r²SCAN predicts that the (100) surface of Al2GeO4F2 (Pnma) (ending in half a plane of O2F4 over 2 Al) has an occupied surface-state energy relative to the VBM of 1.48 eV and a tensile surface stress τ averaged over in-plane directions of 0.0 N/m. r²SCAN predicts that the (001) face of LaAgSe$_2$O$_8$ (No. 2) (O-terminated, with O and O beneath) has an occupied surface-state energy relative to the VBM of 0.40 eV and a tensile surface stress τ averaged over in-plane directions of 0.1 N/m. r2SCAN+U predicts that the (010) face of Zn$_3$V$_4$P$_6$O$_{24}$ (No. 2) (terminated by O (out of VO$_3$), with VO$_2$ (out of VO$_3$) and P beneath) has an occupied surface-state energy relative to the VBM of 0.29 eV and a tensile surface stress τ averaged over in-plane directions of 1.7 N/m. r²SCAN predicts that alpha-Sr2CuB2O6(001) surface (terminated by a half layer of Cu, with O beneath) has an occupied surface-state energy relative to the VBM of 0.22 eV, a lowest empty surface level below the bottom of the conduction band of 0.94 eV and a tensile surface stress τ averaged over in-plane directions of 0.6 N/m. r²SCAN predicts that the (011) surface of CuMn(PO4)2 (P21/m) (ending in O over Cu and O) has an occupied surface-state energy relative to the VBM of 0.13 eV and a tensile surface stress τ averaged over in-plane directions of -0.9 N/m. r2SCAN+rVV10 gives the (001) surface of C8H6Br2CdN4 (Cmcm) (ending in Br over CdC8N4H6) an occupied surface-state energy relative to the VBM of 0.25 eV and a tensile surface stress τ averaged over in-plane directions of 0.2 N/m. r²SCAN gives the (100) surface of Na2UO4 (Pbam) (ending in O over O and Na) an occupied surface-state energy relative to the VBM of 0.23 eV and a tensile surface stress τ averaged over in-plane directions of -0.2 N/m. r2SCAN+U gives the (103) surface of Ba3Fe2O6 (I4/mmm) (ending in Ba over O) an occupied surface-state energy relative to the VBM of 0.13 eV and a tensile surface stress τ averaged over in-plane directions of 1.0 N/m. r²SCAN predicts that the (110) surface of KMgPO4·H2O (Pmn21) (ending in H over O and O) has an occupied surface-state energy relative to the VBM of 0.52 eV, a lowest empty surface level below the bottom of the conduction band of 0.34 eV and a tensile surface stress τ averaged over in-plane directions of -0.2 N/m. r²SCAN predicts that the (01$\bar{1}$1) face of potassium fluorotitanate (No. 164) (terminated by 2 F, with F beneath) has an occupied surface-state energy relative to the VBM of 0.21 eV and a tensile surface stress τ averaged over in-plane directions of 0.4 N/m. r²SCAN gives the (100) face of ReBa$_2$LiN$_4$ (No. 11) (terminated by 2 N, with Ba beneath) an occupied surface-state energy relative to the VBM of 0.48 eV and a tensile surface stress τ averaged over in-plane directions of 0.8 N/m. r²SCAN predicts that the (100) face of ordered Hf$_{0.5}$Zr$_{0.5}$O$_2$ (No. 125) (terminated by 2 O, with HfZr beneath) has an occupied surface-state energy relative to the VBM of 0.72 eV and a tensile surface stress τ averaged over in-plane directions of 3.9 N/m. r2SCAN+U predicts that the (110) face of VHfO$_4$ (No. 12) (O-terminated, with O and V beneath) has an occupied surface-state energy relative to the VBM of 0.24 eV and a tensile surface stress τ averaged over in-plane directions of 2.1 N/m. r²SCAN predicts that the (100) face of sodium yttrium borohydride (No. 20) (terminated by half a layer of H, with 2 H (out of B$_2$H$_2$), 2 B (out of B$_2$H$_2$), 2 H, half a layer of H and 2 H beneath) has an occupied surface-state energy relative to the VBM of 0.70 eV and a tensile surface stress τ averaged over in-plane directions of 0.0 N/m. r2SCAN+U gives the (021) surface of RbMnCl3·2H2O (P-1) (ending in Cl0.5H (out of ClH) over half a plane of RbMnClH2O2, 0.5 Cl (out of ClH) and ClH) an occupied surface-state energy relative to the VBM of 0.15 eV and a tensile surface stress τ averaged over in-plane directions of 0.3 N/m. r²SCAN predicts that the (110) face of spinel Rh$_2$MgO$_4$ (No. 227) (terminated by half a layer of O, with half a layer of Rh, half a layer of O and MgRhO$_2$ beneath) has an occupied surface-state energy relative to the VBM of 0.38 eV, a lowest empty surface level below the bottom of the conduction band of 0.98 eV and a tensile surface stress τ averaged over in-plane directions of 0.3 N/m. r²SCAN predicts that the (11$\bar{2}$0) face of magnesium sulfide (No. 160) (MgS-terminated, with MgS beneath) has an occupied surface-state energy relative to the VBM of 0.14 eV and a tensile surface stress τ averaged over in-plane directions of 0.1 N/m. r2SCAN+U predicts that the (111) face of vanadium(III) oxide (No. 45) (terminated by 3 O, with 2 O beneath) has an occupied surface-state energy relative to the VBM of 0.25 eV and a tensile surface stress τ averaged over in-plane directions of 2.3 N/m. r2SCAN+U predicts that the (010) face of β-chromium(III) phosphate (terminated by half a layer of Cr, with 2 O beneath) has an occupied surface-state energy relative to the VBM of 0.60 eV and a tensile surface stress τ averaged over in-plane directions of -1.0 N/m. r²SCAN predicts that the (101) surface of MgGa2SnN4 (I-42m) (ending in half a plane of Mg over N) has an occupied surface-state energy relative to the VBM of 0.52 eV, a lowest empty surface level below the bottom of the conduction band of 0.22 eV and a tensile surface stress τ averaged over in-plane directions of 0.6 N/m. r²SCAN predicts that the (31$\bar{1}$) face of Hf$_3$Ca$_2$O$_8$ (No. 12) (O-terminated, with O and HfO beneath) has an occupied surface-state energy relative to the VBM of 0.42 eV and a tensile surface stress τ averaged over in-plane directions of 0.9 N/m. r2SCAN+rVV10 predicts that the (101) face of barium triselenide (No. 113) (Se-terminated, with Ba, Se and Se beneath) has an occupied surface-state energy relative to the VBM of 0.11 eV and a tensile surface stress τ averaged over in-plane directions of 0.4 N/m. r2SCAN+U+rVV10 predicts that the (100) face of potassium tetrachlorocobaltate (No. 14) (K-terminated, with Cl beneath) has an occupied surface-state energy relative to the VBM of 0.13 eV and a tensile surface stress τ averaged over in-plane directions of -0.1 N/m. r2SCAN+rVV10 predicts that the (001) face of ZrHg$_3$S$_2$Cl$_6$ (No. 14) (Hg-terminated, with SCl beneath) has an occupied surface-state energy relative to the VBM of 0.94 eV and a tensile surface stress τ averaged over in-plane directions of -0.4 N/m. r²SCAN gives the (010) face of BiHP$_4$O$_{12}$ (No. 2) (terminated by H (out of HO), with O, O, P, O (out of HO) and PO beneath) an occupied surface-state energy relative to the VBM of 0.26 eV, a lowest empty surface level below the bottom of the conduction band of 0.59 eV and a tensile surface stress τ averaged over in-plane directions of 0.7 N/m. r²SCAN predicts that the (11$\bar{2}$0) face of magnesium metastannate (No. 161) (O-terminated, with 2 O beneath) has an occupied surface-state energy relative to the VBM of 1.24 eV, a lowest empty surface level below the bottom of the conduction band of 0.16 eV and a tensile surface stress τ averaged over in-plane directions of 1.1 N/m. r²SCAN gives the (100) surface of Na3Al(HPO4)(PO4)(OH) (C2/m) (ending in half a plane of Na over 2 O) an occupied surface-state energy relative to the VBM of 0.22 eV, a lowest empty surface level below the bottom of the conduction band of 0.33 eV and a tensile surface stress τ averaged over in-plane directions of 0.8 N/m. r²SCAN predicts that the (100) face of xenotime holmium phosphate (O-terminated, with HoPO$_2$ beneath) (remark: 4f levels left out) has an occupied surface-state energy relative to the VBM of 0.44 eV, a lowest empty surface level below the bottom of the conduction band of 0.75 eV and a tensile surface stress τ averaged over in-plane directions of 1.5 N/m. r2SCAN+U gives the (110) surface of Sr2NiTeO6 (Fm-3m) (ending in 2 O over Sr2NiTeO2) an occupied surface-state energy relative to the VBM of 0.44 eV and a tensile surface stress τ averaged over in-plane directions of -0.3 N/m. r²SCAN predicts that the (100) face of zinc silicate (No. 121) (terminated by 2 O, with Zn$_2$Si beneath) has an occupied surface-state energy relative to the VBM of 0.62 eV and a tensile surface stress τ averaged over in-plane directions of -0.9 N/m. r²SCAN predicts that the (102) face of ZnPrSbO (No. 129) (ZnO-terminated, with Sb beneath) (remark: 4f levels left out) has an occupied surface-state energy relative to the VBM of 0.31 eV and a tensile surface stress τ averaged over in-plane directions of 0.9 N/m. r²SCAN gives the (110) surface of K2Be(SeO4)2·2H2O (P21/c) (ending in OH (out of O3H3) over H (out of SeH), O (out of O2H), OH (out of O2H), Se (out of SeH), O2H2 (out of O3H3) and 2 O) an occupied surface-state energy relative to the VBM of 0.67 eV and a tensile surface stress τ averaged over in-plane directions of 0.2 N/m.